At the PET-OMAD-S (machine-learned potential) level, tetragonal Nb$_{2}$VCN$_{2}$ [I4mm] shows a formation enthalpy of -1.0 eV atom⁻¹. At the MACE-MPA-0 (machine-learned potential) level, trigonal CoAgAl$_{3}$ [P3m1] shows a formation enthalpy of -0.3 eV atom⁻¹.